Simulation summary

ZnInGaO4 (R3m), Be on Ga's site, ordered model, charge -1 / r2SCAN / distance of the beryllium atom from its nominal lattice position 0.40 Å
HfO2(001) (monoclinic, hydroxylated, bridging OH at 7.6 nm⁻²), N atom (in C6H16HfN2; bonded to 2 C and Hf, and to Hf of the surface) of the adsorbed product of the step O-H* + O-Hf(NEtMe)3* → (O)2Hf(NEtMe)2* + HNEtMe (earlier: Hf(NEtMe)4 binds at O-H and loses NEtMe as HNEtMe), surface coverage 0.95 nm⁻² / r2SCAN ΔSCF on r2SCAN+rVV10 geometries (remark: its lab check passed, but had no case like this; the product may have lower forms) / N 1s XPS peak position on a binding-energy scale zeroed at the adsorbate-free surface's vacuum level and calibrated with one measured line 402.83 eV
SiO2(101) (α-cristobalite, single SiOH: 4.9 nm⁻²), O atom (in Cl3H2Hf2O3; bonded to H and 2 Hf) of the adsorbed product of the step Hf-O-H* + HfCl4 → Hf-O-HfCl3* + HCl (earlier: HfCl4 binds at O-H and loses Cl as HCl, then H2O replaces the grafted group's Cl with OH, releasing HCl (three times)), surface coverage 0.61 nm⁻² / HSE06 ΔSCF on r2SCAN+rVV10 geometries (remark: not checked against measurements; the product may have lower forms) / ΔBE(O 1s) vs. gas-phase H2O (reference O bonded to 2 H) -1.34 eV
reaction Ru(dmbd)(CO)3(g) + 4 chd(g) → Ru(s) + 2/3 dmbd(g) + 14/3 C6H6(g) + 1/3 CH3CCH(g) + 3 H2O(g), chd: 1,3-cyclohexadiene, dmbd: 2,3-dimethylbutadiene / r2SCAN+rVV10//rev-vdW-DF2 (remark: this method missed its lab check, putting depositions too far uphill) / E_elec(products) − E_elec(reactants) -2.20 eV / Gibbs reaction energy at 200 °C, all gases at 1 bar each -4.50 eV / Gibbs reaction energy at 300 °C, all gases at 1 bar each -4.95 eV / Gibbs reaction energy at 400 °C, all gases at 1 bar each -5.39 eV
clean (110) surface of tungsten, surface W atom (bonded to H and 10 W, and to P of the adsorbate; level with the adsorbate-free surface's top heavy atom; one of 2 alike) beside reacted PH3 (split into HP (on W) and 2 × H (on W)), surface coverage 0.88 nm⁻² / r2SCAN ΔSCF on r2SCAN+rVV10 geometries (remark: its lab check passed, but had no case like this; other products may be lower) / W 4f7/2 core-level binding energy (CLBE, Fermi-level reference, aligned to one measured peak) 31.23 eV / ΔEB(W 4f7/2) relative to the substrate line -0.16 eV / W 4f7/2 BE shift from the substrate line (initial-state part only) -0.03 eV / final-state component of the W 4f7/2 CLS (referenced to the substrate line) -0.13 eV
hafnium nitride (Fm-3m), vacancy-mediated silicon diffusion, Hf-substitutional, in a pair with V_Hf, rich limits at Δμi = 0 or zero vacancy formation energy, whichever is reached first, without other compounds / optB86b-vdW on r2SCAN geometries (remark: the same calculation in r2SCAN missed its lab check; diffusion in real samples may be far faster) / activation energy of diffusion with equilibrium vacancies, Hf-rich 5.58 eV / activation energy of diffusion with equilibrium vacancies, N-rich 3.92 eV
gold (Fm-3m), nickel on a lattice site / r2SCAN / relaxation volume in a 216-site supercell -6.8 Å³ / minimum interatomic distance between the defect atom and Au 2.85 Å / Bader charge of the Ni defect atom 0.39 e
Mo (Im-3m), solute Al on the (110) surface, unreconstructed, with the step along [1-11], on the vicinal (5 4 -1) surface with terraces 11.5 Å wide, one Al per 8.1 Å of step, with Al in place of a top-layer Mo atom at the step's foot / PBEsol (remark: converged only to about 0.04 eV) / work function change relative to the clean surface 0.01 eV
Si(110) with adsorbed H covering the rest of the surface, gain peak (mostly the antisymmetric stretch of H bonded to two Si) in the infrared difference spectrum (after less before, reacting groups only, field normal to the surface, 20 cm-1 line width) of the step SiH2Cl* → SiH* + HCl(g) (at two bonded surface atoms (Si-SiH2Cl and Si-H)), cell covering 1.3 square nanometres / r2SCAN+rVV10 (remark: not checked against measurements; this method's intensities are noisy on Si and Ge, and weak ones by twofold or more; the product may have lower forms) / infrared intensity per cell of a single line as high as the gain peak 58 km/mol
zinc-blende SiGe (F-43m), vacancy of Si, an ordered alloy, charge +1, spin 1/2, about C3v symmetry, nucleus: Ge with 4 Si at 2.40 to 2.41 Å, 4.0 Å from the atom with the most spin, mean of 3 alike / r2SCAN on HSE06 geometries (remark: sensitive to the k-mesh; the isotropic part lacks core polarization) / isotropic ⁷³Ge hyperfine constant -10.2 MHz / anisotropic ⁷³Ge hyperfine coupling constant b (A∥ = a + 2b) -2.24 MHz
ZrO2(-111) (monoclinic, hydroxylated, bridging OH at 4.5 nm⁻²), surface Zr atom (bonded to 6 O; 1.7 Å below the surface's top heavy atom; one of 3 alike) / PBEsol ΔSCF on r2SCAN+rVV10 geometries (remark: its lab check passed, but had no case like this; less sure for a transition metal in a compound) / ΔEB(Zr 3d5/2) relative to the substrate line -0.19 eV
cadmium sulfide (P63mc), Li_i at the I2 fault lying in the (0001) plane, charge state +1 / HSE06 on r2SCAN geometries (remark: not checked against measurements) / minimum segregation energy over sites in the planar fault, for the side of the polar fault on which the defect has the lower energy, negative if bound to the fault -0.210 eV